c-BN, N-site vacancy (V_{N}), charge 0, spin 1/2, about D2d symmetry, nucleus: B with 4 N at 1.56 Å, 2.52 Å from the atom with the most spin, mean of 8 alike / r2SCAN on HSE06 geometries (remark: in a test radical the isotropic part was over 25% off the all-electron value) / isotropic ¹¹B hyperfine coupling a 8.48 MHz / axial ¹¹B hyperfine coupling b (A∥ = a + 2b) 1.02 MHz
diamond cubic Si (space group Fd-3m), B on Si's site next to S on Si's site, charge 0, spin 1/2, about C3v symmetry, nucleus: B with 3 Si at 2.02 Å, part of the defect and with the most spin / HSE06 (remark: probably depends on the cell's size; in a test radical the isotropic part was over 25% off the all-electron value) / isotropic ¹¹B hyperfine coupling a 28.2 MHz / axial ¹¹B hyperfine coupling b (A∥ = a + 2b) 14.8 MHz
4H-SiC (space group No. 186), substitutional B on the C site neighboring substitutional B on the Si site (B_{C}–B_{Si}), 4H polytype, charge -1, spin 1/2, on the hexagonal site of Si and the quasi-cubic site of C, about Cs symmetry, nucleus: B with 3 Si at 1.93 to 1.94 Å and 1 B at 2.05 Å, part of the defect and with the most spin / HSE06 (remark: in a test radical the isotropic part was over 25% off the all-electron value) / isotropic ¹¹B hyperfine coupling a 51.5 MHz / axial ¹¹B hyperfine coupling b (A∥ = a + 2b) 25.0 MHz